First-principles data

Q: What does transition-state theory with Eckart tunneling on CCSD(T)//ωB97X-D3(BJ) give for the gas-phase formation of Ga(CH3)I2 and CH4 from Ga(CH3)2I and HI by protonolysis (remark: the same calculation in ωB97M-V missed its lab check on rates; its basis overbinds saddles with such heavy atoms, so the barrier is probably too low)?
A: The log10 of the rate constant in cm³ molecule⁻¹ s⁻¹ (100 °C, high-pressure limit) is -18.6, the log10 of the rate constant in cm³ molecule⁻¹ s⁻¹ (200 °C, high-pressure limit) is -17.5, the log10 of the rate constant in cm³ molecule⁻¹ s⁻¹ (300 °C, high-pressure limit) is -16.7 and the log10 of the rate constant in cm³ molecule⁻¹ s⁻¹ (400 °C, high-pressure limit) is -16.1.

Q: What does r2SCAN+rVV10 give for an MFM capacitor at V = 0 (film: Pca21 HfO2 (001), both electrodes: TiN (111) with Ti termination) (8 cation planes thick, rock-salt TiN strained to fit the film, abrupt single-domain model, polarization counted from cubic fluorite, with 1/2 O removed for each outermost cation at its top interface, polarized away from the top interface, at the interface that the polarization points away from) (remark: not checked against measurements)?
A: The areal density of contacts from the film's O to the electrode's Ti is 11.5 per nm², the shortest length of contacts from the film's O to the electrode's Ti is 2.05 Å, the mean length of contacts from the film's O to the electrode's Ti is 2.16 Å, the areal density of contacts from the film's Hf to the electrode's Ti is 24.2 per nm², the shortest length of contacts from the film's Hf to the electrode's Ti is 2.93 Å and the mean length of contacts from the film's Hf to the electrode's Ti is 3.30 Å.

Task: estimate the r2SCAN+rVV10 result for the reaction O-Al(iBu)2* → O-AlH(iBu)* + Me2C=CH2 (β-hydride elimination; following O-H* + Al(iBu)3 → O-Al(iBu)2* + isobutane; the grafted Al is bonded to one O and one OH of the surface) on α-cristobalite SiO2(101) surface with 4.9 single silanol groups/nm² (simulation box cross-sectional area: 1.63 nm2) (remark: not checked against measurements).
Answer: reaction energy (to the separated products) 2.11 eV, reaction energy (to the separated products, at the best site found) 1.24 eV, reaction energy (to the adsorbed products, before desorption) 1.20 eV and desorption energy of the gaseous product 0.91 eV

Q: What does HISS give for a near-interface Si vacancy in Si3N4/Si(001) (site with 4 bonded Si neighbours, 9.3 Å into Si from interface 1) (remark: one site in one model; a nearby site is lower; a lower state of another sort isn't counted; the same calculation in HSE06 missed its lab check)?
A: The transition level above valence band of Si (+1/0) is 0.61 eV.

Task: estimate the r2SCAN+rVV10 on r2SCAN geometries result for interstitial Rh in amorphous SiBCN containing 8% H (EF = Eg/2 above the VBM) (remark: not checked against measurements; the glass is a bond-switching model; no lower charge was tried; the guest binds to a flaw of the glass in some cells; charge or spin leaves the guest in some cells; an electronic state is unsure).
Answer: most stable charge state 1 e

Task: estimate the RPBE ΔSCF on r2SCAN+rVV10 geometries result for an O atom (bonded to C and Ir; one of 3 alike) of intact adsorbed Ir(acac)3 on bare (111)-oriented iridium surface (surface coverage 0.63 nm⁻²) (remark: its lab check passed, but had no case like this; a charge-transfer final state, so the main line may lie higher).
Answer: core-level O 1s binding energy (from the Fermi level, calibrated to one measured line) 531.88 eV

Q: What does LDA on r2SCAN+rVV10 geometries give for a free-standing (110) film of 8 cation layers cut from cubic (Fm-3m) ZrO2 (with 3 H2O taken up on each face per 36 Å² cell) (remark: not checked against measurements; the film left that phase as it relaxed, and what it became depends on the search; some molecules are loosely bound and turn easily; sensitive to the arrangement of H)?
A: The magnitude of the difference between its faces' vacuum levels is 1.23 eV.

Task: estimate the HISS result for O vacancy close to the Al0.25Ga0.75N(0001)/Al2O3 interface (2.9 Å into the amorphous Al2O3 from interface 2, the N face, (000-1), of Al0.25Ga0.75N against Al2O3, total charge +1, reaction: H in the O vacancy → the vacancy + H on a nearby anion) (remark: one path at one site in one model; not checked against measurements).
Answer: forward barrier 2.64 eV, reverse barrier 0.60 eV and reaction energy (final less initial state) 2.04 eV

Task: estimate the ωB97M-V/SMD//B3LYP-D4 result for Ge-Ge scission by OH⁻(aq) (Ge model cluster: Ge(GeH3)(OH)2-GeH3) (4 additional explicit H₂O, etchant at 1 mol L⁻¹, associative reaction path) (remark: this method missed its lab check; the change with temperature is unreliable; ωB97M-V's barriers for Ge and SiGe are far above those from measured etch rates).
Answer: Gibbs energy barrier at 80 °C (largest rise from the reactants or any minimum reached first) 79.4 kJ/mol and log10 of the Eyring rate per bond in s⁻¹ (80 °C, 1 mol/L of etchant) 1.1

Q: What does transition-state theory on r2SCAN+rVV10 give for the reaction P-O + HCl → P-Cl + H-O of one molecule with one P-O bond in BPSG with an atomic ratio B:P:Si = 3:2:14 (modeled as Si28B6P4O75) (for one 1.56 Å P–O bond chosen for a low-energy transition state, attacked P bonded to 4 O, leaving O bonded to 1 P and 1 Si with a bond angle of 134°) (remark: not checked against measurements; the glass is a bond-switching model; other bonds change too; the highest of 2 saddles; no tunnelling or back reaction)?
A: The log10 of the prefactor in s⁻¹ (including the zero-point term, 25 °C) is 13.2, the log10 of the prefactor in s⁻¹ (including the zero-point term, 400 °C) is 13.1 and the log10 of the prefactor in s⁻¹ (including the zero-point term, 900 °C) is 13.0.

Task: estimate the RPBE//rev-vdW-DF2 result for the reaction Rh(CH2CHCH2)3* + H* → Rh(CH2CHCH2)2* + CH3CHCH2* on the Rh(111) surface (remark: the barrier may be far too high, as the path may not begin at the reactant's lowest pose; only an estimate, as no saddle converged).
Answer: activation barrier from the separately adsorbed reactants 0.06 eV

Task: estimate the PW6B95-D3(BJ)//ωB97X-D3(BJ) result for the pre-reaction complex of the gas-phase ligand exchange VCl4 + Al(C2H5)3 → V(C2H5)Cl3 + Al(C2H5)2Cl (spin multiplicity 2) (remark: not checked against measurements).
Answer: enthalpy at 298 K relative to the separated reactants -34.5 kJ/mol

Task: estimate the RPBE//rev-vdW-DF2 result for *Si3H8 + *Br → *SiH3SiH2SiH2 + *HBr over Si-terminated HfSi(210) (cell axes b < c < a) (remark: not checked against measurements; an adsorbate has partly split).
Answer: reaction energy (each species adsorbed separately) 1.12 eV

Task: estimate the r2SCAN on r2SCAN+rVV10 geometries result for a surface Hf atom (bonded to 6 O, and to N of the adsorbate; 1.9 Å below the adsorbate-free surface's top heavy atom) beside intact adsorbed Hf(NEtMe)4 on hydroxyl-covered m-HfO2(-111) with terminal OH at 2.3/nm², bridging OH at 2.3/nm² and H2O at 2.3/nm² (surface coverage 0.76 nm⁻²) (remark: at best metastable, as a reacted form is lower; a bond of the surface opens).
Answer: Bader charge of Hf (ground state) 2.65 e and Bader charge of Hf (with the core hole, counting its charge) 2.76 e

Q: What does DFT (r2SCAN) give for C on O's site next to W on In's site in bixbyite In2O3 (Ia-3) (charge +1, on the In site with 6 O at 2.13 to 2.23 Å)?
A: The Bader charge of O (one atom 3.3 Å from the defect's centre) is -1.29 e, the Bader charge of O (one atom 3.5 Å from the defect's centre) is -1.27 e, the Bader charge of O (one atom 3.6 Å from the defect's centre) is -1.28 e, the Bader charge of O (mean over 3 atoms 3.7 Å from the defect's centre) is -1.28 e, the Bader charge of In (one atom 3.7 Å from the defect's centre) is 1.93 e and the Bader charge of O (one atom 3.8 Å from the defect's centre) is -1.28 e.

Task: estimate the harmonic transition-state theory on optB88-vdW//rev-vdW-DF2 result for the reaction AlH3(N(CH3)3)* → AlH2(N(CH3)3)* + H* on Al/Rh-terminated RhAl(110) precovered with 3.0 CH2CHCH2 per nm² (slab area 1.01 × 10⁻¹⁴ cm² per cell) (remark: the same calculation in rev-vdW-DF2 missed its lab check on clean surfaces' barriers; may be too fast, as any rise to the separated fragments isn't counted).
Answer: log10 of the forward rate constant in s⁻¹ (200 °C) 10.7, log10 of the forward rate constant in s⁻¹ (300 °C) 11.1, log10 of the forward rate constant in s⁻¹ (400 °C) 11.4 and log10 of the reaction probability per collision from the gas (300 °C, if the layer doesn't block it) 0.0

Task: estimate the r2SCAN ΔSCF on r2SCAN+rVV10 geometries result for a surface Pt atom (bonded to 2 H and 9 Pt; 0.1 Å above the adsorbate-free surface's top heavy atom) beside reacted SiH4 (split into SiH (on Pt) and 3 × H (on Pt)) on bare (111)-oriented platinum surface (surface coverage 0.94 nm⁻²) (remark: its lab check passed, but had no case like this; other products may be lower).
Answer: core-level Pt 4f7/2 binding energy (from the Fermi level, calibrated to one measured line) 71.03 eV, core-level Pt 4f7/2 binding-energy shift (relative to the substrate's own line) -0.03 eV, initial-state part of the Pt 4f7/2 shift (relative to the substrate's own line) -0.31 eV and final-state (screening) part of the Pt 4f7/2 shift (relative to the substrate's own line) 0.28 eV

Task: estimate the hybrid DFT (HSE06) result for F interstitial close to the Si(001)/Si4O5N2 interface (0.6 Å deep in the amorphous Si4O5N2 measured from interface #2, number of Si bonds 1 for charge +1 e and 1 for charge -1 e) (remark: one site in one model; includes a wider rearrangement of the stack; its rebonding leaves an atom further out short of a bond; this method missed its lab check; includes rebonding).
Answer: vertical level above valence band of Si (charge 0 to +1) 0.48 eV, relaxation energy after the vertical transition (charge 0 to +1) 0.20 eV and mass-weighted displacement ΔQ between the charge states (+1/0) 4.0 amu^½ Å

Q: What does DFT (r2SCAN) give for the As-H pair (As_Ge–H_i) in rutile germanium dioxide (charge 0, C1 symmetry, atom: the defect's H, with 1 O as neighbours)?
A: The single-atom (Einstein) wavenumber (stiffest axis, with all other atoms held) is 3314 cm-1, the single-atom (Einstein) wavenumber (middle axis, with all other atoms held) is 1290 cm-1 and the single-atom (Einstein) wavenumber (softest axis, with all other atoms held) is 705 cm-1.

Task: estimate the HSE06 on r2SCAN+rVV10 geometries result for a bilayer of GaSe-type GaInS2 (S-In-Ga-S from the bottom) on GaSe in AbbA BaaB stacking (stacking notation starts at the bottom, capitals mark anions, common in-plane lattice imposed on the layers) (remark: not checked against measurements).
Answer: computed band gap 1.98 eV

Task: estimate the r2SCAN+rVV10//rev-vdW-DF2 result for the decomposition of surface-bound SiH(CH3)3 to surface-bound Si(CH3)3 and H on Mo(110) with 4.5 coadsorbed N(CH3)2 per nm² (slab area 1.12 × 10⁻¹⁴ cm² per cell) (remark: the same calculation in rev-vdW-DF2 missed its lab check on clean surfaces' barriers; the layer rearranges into a higher form than its reference, and a lower one may exist; the clean surface's value is doubtful).
Answer: energy of the transition state less that on the clean surface, both relative to the gas 1.20 eV

Task: estimate the LAK on r2SCAN geometries result for an In atom (bonded to 5 O; 2.69 Å from the defect) at interstitial H (charge +1; as a hydroxyl; nearest metals Zn at 2.6 Å, In at 2.7 Å, In at 3.0 Å, In at 3.0 Å and In at 3.0 Å) in a-InGaZnO (In:Ga:Zn = 2:1:1) (remark: such values missed their lab check, which had only other elements; a learned potential made the glass; includes a lasting rearrangement of the glass).
Answer: quadrupole coupling C_Q of ¹¹⁵In 259 MHz

Q: What does LAK on r2SCAN geometries give for a Ga atom (bonded to 5 O at 1.85 to 2.18 Å) in amorphous InGaO_x (In/Ga = 2/1) (defect-free, melt-quenched sample 5) (remark: such values missed their lab check; a learned potential made the glass)?
A: The quadrupole coupling C_Q of ⁷¹Ga is 19.8 MHz.

Task: estimate the LAK with a full core hole on r2SCAN geometries result for a random O atom in a-InGaZnO (In:Ga:Zn = 2:3:1) (undefected) (remark: such values missed their lab check; a learned potential made the glass).
Answer: centroid of the O K-edge absorption (over 528 to 548 eV, with 1 eV broadening, calibrated to ZnO's measured peak, mean over the 3 sites where it's bonded to 2 Ga and 2 Zn) 538.84 eV, centroid of the O K-edge absorption (over 528 to 548 eV, with 1 eV broadening, calibrated to ZnO's measured peak, mean over the 4 sites where it's bonded to 3 Ga) 538.79 eV, centroid of the O K-edge absorption (over 528 to 548 eV, with 1 eV broadening, calibrated to ZnO's measured peak, mean over the 9 sites where it's bonded to 2 In and 1 Ga) 538.48 eV, centroid of the O K-edge absorption (over 528 to 548 eV, with 1 eV broadening, calibrated to ZnO's measured peak, mean over the 3 sites where it's bonded to 2 In and 2 Ga) 538.61 eV, centroid of the O K-edge absorption (over 528 to 548 eV, with 1 eV broadening, calibrated to ZnO's measured peak, mean over the 6 sites where it's bonded to 2 In, 1 Ga and 1 Zn) 538.41 eV and centroid of the O K-edge absorption (over 528 to 548 eV, with 1 eV broadening, calibrated to ZnO's measured peak, mean over the 13 sites where it's bonded to 1 In and 2 Ga) 538.57 eV